crystal  space group  functional  result
Pb2ScUS6  P21/c  r2SCAN  computed minimum direct band gap 1.25 eV; bandgap calculated with spin–orbit coupling (SOC) 1.03 eV
orthorhombic BaAg3  Pmmn  r2SCAN  C_abs/V of a small sphere in water (400–700 nm) 42 μm²/μm³; C_abs/V of a small sphere in water (700–1350 nm) 5.1 μm²/μm³